Simulation summary

HSE06 hybrid DFT predicts that BrI4Rb5 [I4/mmm] has a calculated band gap E_g of 4.88 eV.
r2SCAN meta-GGA gives AsNi2Y5 [I4/mcm] a worst-axis ρ_0λ of 35.1 ×10⁻¹⁶ Ω m².
HSE06 hybrid DFT predicts that lithium fluorosilicate (Li2SiF6) [P321] has a calculated band gap E_g of 11.03 eV.
r2SCAN+U+rVV10 predicts that ZnMnCl6 [P-31m] has an electron density-of-states effective mass of 20 mₑ, a conduction band effective density of states N_c at 300 K of 2.2e+21 cm⁻³, an energy separation to the next conduction band of the same spin of 0.00 eV, an effective mass (holes) of 2.7 mₑ, a density of states effective mass of holes of 4.0 mₑ and a valence-band effective DOS at 300 K of 2e+20 cm⁻³.
r2SCAN meta-GGA predicts that Pd9CuSb2 [P4/mmm] has a shortest Pd–Cu distance of 2.73 Å, a NN Pd–Pd separation of 2.73 Å and a shortest Pd–Sb distance of 2.75 Å.
r2SCAN meta-GGA predicts that Ir2NiSi2Y [Imma] (remark: metallic, and in good metals electrons carry most of the heat) has a K/μ of 1.94, a longitudinal sound velocity of 5.60 km/s, a S-wave velocity V_S of 3.09 km/s, a mean acoustic wave velocity of 3.45 km/s, a θ_D of 415 K and an amorphous limit of the lattice thermal conductivity of 1.1 W m-1 K-1.
r2SCAN+rVV10 predicts that C10H7ClN4O7 [P-1] has a hole effective mass at 10 degrees from the crystallographic a direction of 10 mₑ, a m_h* (12° from b) of 22 mₑ and a valence-band hole effective mass at an angle of 16° to the reciprocal axis c* of 36 mₑ.
r2SCAN meta-GGA gives AgAlSc [P-6m2] a volume of 18.8 A^3/atom.
r2SCAN meta-GGA gives YPtSi3 [I4mm] a mean Bader effective charge Q_B of Y of 1.78 e, a mean Bader effective charge Q_B of Pt of -2.32 e and a mean Bader effective charge Q_B of Si of 0.18 e.
HSE06 hybrid DFT gives AcAlNpO6 [P312] a calculated smallest direct gap of 3.69 eV.
r2SCAN meta-GGA predicts that CaLa2MgIr [P4/mmm] has a ΔE_f of -0.36 eV/atom.
r2SCAN meta-GGA gives CoCuGaNi [F-43m] a N(E_F) of 0.40 per eV per atom.